r2SCAN+rVV10 gives Tl2IBr [Amm2, #38] a volume of 36 Å³ per atom.

r2SCAN gives Na5Ir2HF12 [P1] a volume of 13 Å³ per atom.